{"compound": "HfTa2H4", "space_group": "I41/a", "method": "r²SCAN+rVV10", "average volume per atom [Å³ per atom]": 9.5}
{"compound": "Mg2AlB4", "space_group": "Immm", "method": "r2SCAN meta-GGA", "calculated E_gap [eV]": 0.00}
{"compound": "Li3Ni5FeO9", "space_group": "C2/m", "method": "r²SCAN+U", "density ρ [g/cm³]": 5.39, "decomposition energy (negative if stable) [meV/atom]": 23}
{"compound": "Na2BeVF6", "space_group": "Fm-3m", "method": "r²SCAN+U", "ΔE_f [eV per atom]": -3.04}
{"compound": "β′-MoO3", "method": "r²SCAN+rVV10", "density ρ [g/cm³]": 4.68, "decomposition energy (negative if stable) [meV/atom]": -43, "E_coh per atom [eV per atom]": 5.73, "experimental value": "MoO3 (orthorhombic, Pnma): density = 4.69 g/cm³; MoO3 (rhombic, Pnma): cohesive energy = 5.5367 eV per atom (0 K)"}
{"compound": "CeP2O7", "space_group": "R-3", "system": "no spin", "method": "r2SCAN meta-GGA", "ΔE_f [eV per atom]": -2.78}
{"compound": "RbHS", "space_group": "P4/nmm", "method": "r2SCAN meta-GGA", "density ρ [g/cm³]": 2.77, "decomposition energy (negative if stable) [meV/atom]": 25, "E_coh per atom [eV per atom]": 2.89}
{"compound": "SrSiF6", "space_group": "R-3", "method": "r2SCAN meta-GGA", "static k value": 5.3}
{"compound": "Ba2HgCdTe4", "space_group": "P21/m", "method": "r²SCAN+rVV10", "magnetic moment [μ_B/atom]": 0.00}
{"compound": "PbGeS3", "space_group": "Cc", "method": "r2SCAN meta-GGA", "magnetic moment [μ_B/atom]": 0.00}
{"compound": "Na2Lu2B2TeO10", "space_group": "P21/c", "method": "HSE06 hybrid DFT", "calculated E_gap [eV]": 5.03}
{"compound": "Hf2Si", "space_group": "I4/mcm", "method": "r²SCAN, from the optical spectrum", "intraband plasma frequency [eV]": 3.61}
{"compound": "Ta3RhH", "space_group": "P42/mmc", "method": "r²SCAN+rVV10", "ΔE_f [eV per atom]": -0.27}
{"compound": "Tl2PbSe3", "space_group": "I4/mmm", "method": "r2SCAN meta-GGA", "density ρ [g/cm³]": 8.37, "decomposition energy (negative if stable) [meV/atom]": 39, "E_coh per atom [eV per atom]": 2.87, "N(E_F) [per eV per atom]": 0.37}
{"compound": "Sn3Se2Br2", "space_group": "R-3m", "method": "r2SCAN meta-GGA", "high-frequency dielectric constant": 12.03}
{"compound": "Na3Y(BO3)2", "space_group": "Pnma", "method": "r2SCAN meta-GGA", "ΔE_f [eV per atom]": -2.69}